Q³ α-cristobalite SiO2(101) surface (4.9 SiOH nm⁻²), band of the Si-O stretch of OH bonded to Si (mixed with the motion of the slab's own bonds; one mode per cell) at the reacting site after the step O-H* + Ru(EtCp)(dmpd) → O-Ru(EtCp)* + Hdmpd (dmpd = 2,4-dimethylpentadienyl), computational cell 1.6 nm² in area; rev-vdW-DF2 (remark: the product may have lower forms); average length of the stretching bonds 1.642 Å